Simulation summary

1. TiPd2 (Immm): TM volume 15.0 Å3/atom